With G0W0@ωB97X-D3(BJ)//ωB97X-D3(BJ), we obtain for gaseous Fe(CO)4(NH3) (name: amminetetracarbonyliron) (remark: not checked against measurements) a binding energy of occupied level 7, counted from the highest, with levels of like energy grouped of 15.7 eV, a binding energy of occupied level 8, counted from the highest, with levels of like energy grouped of 16.3 eV, a binding energy of occupied level 9, counted from the highest, with levels of like energy grouped of 18.3 eV, a binding energy of occupied level 10, counted from the highest, with levels of like energy grouped of 18.4 eV, a binding energy of occupied level 11, counted from the highest, with levels of like energy grouped of 18.5 eV and a binding energy of occupied level 12, counted from the highest, with levels of like energy grouped of 19.1 eV.